{"compound": "orthorhombic InSnBr2Cl", "space_group": "Imm2, #44", "method": "r²SCAN+rVV10 shifted to the HSE06 gap", "calculated absorption onset energy minus bandgap [eV]": 0.01, "lowest photon energy with direct absorption coefficient α_dir ≥ 10 μm⁻¹ [eV]": 2.75, "optical absorption coefficient for vertical transitions at a wavelength of 589 nm [per μm]": 5.3, "photovoltaic efficiency limit of a 0.5 μm film from direct optical transitions [%]": 31.9}
{"compound": "C12H18ClNO2", "space_group": "P21", "method": "r²SCAN+rVV10", "VB1–VB2 splitting [eV]": 0.00}
{"compound": "rhombohedral TlBiCo2Cl8", "space_group": "R-3, #148", "method": "r²SCAN+U+rVV10", "electron effective mass in the ab plane [m0]": 7.7}
{"compound": "FeCoGa2", "space_group": "P4/mmm", "method": "DFT-r2SCAN", "N(EF) [per eV per atom]": 0.34}
{"compound": "trigonal KSrRhCl6", "space_group": "P-31c, #163", "method": "r²SCAN+rVV10 shifted to the HSE06 gap", "long-wavelength refractive index": 1.78, "optical permittivity ε_opt": 3.16, "refractive index at 589 nm": 1.82, "birefringence Δn at long wavelengths": 0.010, "birefringence value (Δn) at λ = 589 nm": 0.008, "Abbe number (νd)": 24}
{"compound": "tetragonal Sc2MnPdC", "space_group": "P4/mmm, #123", "method": "DFT-r2SCAN", "average spin moment per Mn atom including induced moments [μB]": 2.83}
{"compound": "tetragonal RbIrCdIn2", "space_group": "P4/mmm, #123", "system": "193Ir Mössbauer spectrum", "method": "DFT-r2SCAN", "Ir Mössbauer shift δ (w.r.t. Ir metal) [mm/s]": -0.17}
{"compound": "Y4Pt5Zn", "space_group": "C2/m", "method": "DFT-r2SCAN", "Y 4d electron count per atom (filled states)": 2.0, "normalized first moment of the occupied Y 4d projected density of states about EF [eV]": -2.89, "Pt 5d electron count per atom (filled states)": 9.1, "normalized first moment of the occupied Pt 5d projected density of states about EF [eV]": -3.39, "Zn 3d electron count per atom (filled states)": 10, "normalized first moment of the occupied Zn 3d projected density of states about EF [eV]": -7.40}